compound  system  functional  remark  ⁷³Ge isotropic HF parameter a [MHz]  ⁷³Ge anisotropic hf coupling A_aniso (A∥ = A_iso + 2A_aniso) [MHz]
rutile germanium(IV) oxide  gallium replacing germanium complexed with gallium replacing germanium, charge 0, spin 1, about Cs symmetry, nucleus: Ge with 6 O at 1.82 to 1.93 Å, 1.93 Å from the atom with the most spin  PBEsol on HSE06 geometries  not a gapped ground state in this method; the isotropic part lacks core polarization  4.92  0.09